formula & symmetry & system & functional & result \\
\hline
MoW$_{5}$Ir$_{4}$Ni$_{2}$ & #8 & -2.4% (001) biaxial strain & DFT (r2SCAN) & electronic DOS in a window of about ±0.4 eV centered on the Fermi energy 0.680 states/eV per atom; average in-plane normal stress (+ tensile, − compressive) -12.14 GPa \\
TiCrB$_{4}$ & #191 & at the lattice parameters of MnCrB$_{4}$ & DFT (r2SCAN) & electronic DOS in a window of about ±0.4 eV centered on the Fermi energy 0.437 states/eV per atom \\